First-principles data

With r2SCAN meta-GGA, we obtain for orthorhombic Cu<sub>2</sub>MoO<sub>4</sub> [Fddd, No. 70] a total magnetic moment per atom of 0.00 μB/atom.

With r2SCAN+U, we obtain for Sr13Mn8O30 [P-1] a total magnetic moment per atom of 0.00 μB/atom.

Calculations on MoPd3Pt3 [P63/m] with r2SCAN meta-GGA yield a total magnetic moment per atom of 0.00 μB/atom.

With r2SCAN+rVV10, we obtain for cubic Ga<sub>8</sub>As<sub>7</sub>N [F-43m, No. 216] a total magnetic moment per atom of 0.00 μB/atom.

With vdW-DF-cx, we obtain for rhombohedral Pd<sub>3</sub>S<sub>4</sub> [R-3m, No. 166] a total magnetic moment per atom of 0.00 μB/atom.

With r2SCAN meta-GGA, we obtain for triclinic Cu<sub>2</sub>InGaSeS<sub>3</sub> [P1, No. 1] a total magnetic moment per atom of 0.00 μB/atom.

Calculations on triclinic BaV<sub>8</sub>O<sub>21</sub> [P-1, No. 2] with HSE06 hybrid DFT yield a total magnetic moment per atom of 0.00 μB/atom.

Calculations on orthorhombic La<sub>3</sub>BiO<sub>7</sub> [Cmcm, No. 63] with r2SCAN meta-GGA yield a total magnetic moment per atom of 0.00 μB/atom.

Calculations on AuTi5N4 [P63/mmc] with r2SCAN meta-GGA yield a total magnetic moment per atom of 0.00 μB/atom.

With r2SCAN meta-GGA, we obtain for tetragonal TiPd<sub>7</sub>Pb<sub>2</sub> [I4/mmm, No. 139] a total magnetic moment per atom of 0.00 μB/atom.

Calculations on triclinic Ag<sub>8</sub>Hg<sub>8</sub>FeSb<sub>7</sub>Se<sub>16</sub> [P1, No. 1] with r2SCAN+rVV10 yield a total magnetic moment per atom of 0.00 μB/atom.

With r2SCAN meta-GGA, we obtain for cubic HfTaRe<sub>2</sub> [Fm-3m, No. 225] a total magnetic moment per atom of 0.00 μB/atom.

Calculations on Ti3V2Ge3 [P63/mcm] with r2SCAN+rVV10 yield a total magnetic moment per atom of 0.00 μB/atom.

With r2SCAN meta-GGA, we obtain for Sc8C4N [R-3m] a total magnetic moment per atom of 0.08 μB/atom.

Calculations on imiterite (Ag2HgS2) [P21/c] with r2SCAN+rVV10 yield a total magnetic moment per atom of 0.00 μB/atom.

Calculations on tetragonal Zr<sub>5</sub>Al<sub>3</sub> [I4/mcm, No. 140] with r2SCAN meta-GGA (remark: the magnetic order is undecided) yield a total magnetic moment per atom of 0.32 μB/atom.